Cs2SiF6 [Fm-3m] | r²SCAN+rVV10, averaged at 300 K (remark: or more) | direction-averaged hole mass: 50.00 mₑ
Ca2Pd9Ge3 [C2/c], (10-1) surface | r²SCAN (remark: on (10−1), with the saddle 0.64 eV below the gas) | E_a(H2S(g) dissociative adsorption, r2SCAN): 0.00 eV